DFT (LDA) predicts that tetragonal Zr4InGa [No. 97] (remark: doubtful: it includes the strain energy of another functional's geometry) has a heat of formation of -0.3 eV atom⁻¹.
PBEsol+D3(BJ) predicts that Mg2Pb2SSe3 [P3m1] (remark: doubtful: it includes the strain energy of another functional's geometry) has a heat of formation of -0.7 eV atom⁻¹.
optB86b-vdW gives Al5PAs3Sb [Imm2] (remark: doubtful: it includes the strain energy of another functional's geometry) a heat of formation of -0.4 eV atom⁻¹.
PET-MAD-S 1.6 (machine-learned potential) gives YAlF6 [Fm-3m] a heat of formation of -4.1 eV atom⁻¹.